With HSE06, we obtain for Ca3LaPd4 (space group P4/mmm) a density of states within about 0.4 eV of the Fermi level of 0.308 states/eV per atom.
With r2SCAN, we obtain for Na2UF6 (space group P-3) a largest spin moment on one atom of 1.677 μB.
With rVV10, we obtain for TiSnSe2Te2 (space group P2/m) a formation energy of -0.50 eV per atom.
Calculations on Ag substituting for Ru in CaRuGa2 (space group R-3m) (1 in 8) with HSEsol yield a density of states within about 0.4 eV of the Fermi level of 0.341 states/eV per atom.
With HSE06, we obtain for Pt substituting for Hg in Hg2Mo2O7 (space group P2/c) (1 in 8) a lattice constant a of 5.966 Å, a lattice constant b of 3.964 Å, a lattice constant c of 14.62 Å, a mean distance from the doped site to its nearest neighbour of 1.948 Å and a change in volume per atom of -3.044 %.
With r2SCAN, we obtain for LaPt4Au8 (space group I4/mmm) a formation energy of -0.31 eV per atom.
With PBEsol+DMFT, we obtain for FeCoNiGa (space group I-4m2) a largest lasting moment of a d shell in the paramagnet of 2.330 μB and a largest instantaneous moment of a d shell of 2.603 μB.
With r2SCAN, we obtain for the (1 0 0) face of tetragonal Rh2CoSb (film thickness 5.9 Å) a work function of 4.52 eV.